Calculated properties

ZrSiC2 (space group P3m1), P3m1 order with 25% unlike pairs by GGA-PBE (remark: doubtful: it includes the strain energy of another functional's geometry) -> relative energy vs. P63mc ordering -73.44 meV atom⁻¹